Sr2Ti6O11N2 (space group Cm) by r2SCAN → mass density 4.25 g cm⁻³, energy above the convex hull of competing phases 38 meV atom⁻¹, cohesive energy E_c 6.53 eV/atom
CuGe12Si16P3 (space group P1), (031) surface by r2SCAN (remark: may be polar) → surface energy 1.2 J/m^2